DFT results

crystal; symmetry; case; method; result
tetragonal BiY₂O₂; I4/mmm, tetragonal; -; r²SCAN; formation enthalpy -2.94 eV per atom
ErNiRh2B; P4/mmm; (101) surface, no spin; r²SCAN; surface formation energy 2.25 J/m²
cubic PdRhNb₆; Pm3̄, cubic; -; r²SCAN; compression modulus 204 GPa
cubic GaK₃F₆; Fm3̄m, cubic; -; HSE; calculated Eg (direct) 8.41 eV
orthorhombic Ir₃Y₄Ge; Pmm2, orthorhombic; -; r²SCAN; magnetic moment 0.00 μB/atom
tetragonal Ga₂SiSe; I4̄2d, tetragonal; -; r²SCAN; formation enthalpy -0.31 eV per atom
tetragonal CdBeGe₂P₄; I4̄, tetragonal; -; derived from AMSET without the carriers' screening of phonons (r²SCAN's bands fitted to HSE06's, with spin-orbit coupling), and from the phonons' Boltzmann equation (r²SCAN); p-type zT_max at 600 K with κ_lat extrapolated from 300 K 0.222
monoclinic Al₂GaNa₄Ge₃O₁₂Br; Cc, monoclinic; -; r²SCAN; magnetic moment 0.00 μB/atom